Task: estimate the LDA result for hexagonal-diamond Ge (space group P63/mmc).
Answer: lowest q = 0 optical phonon frequency ν_opt (minus sign if imaginary) 51.79 1/cm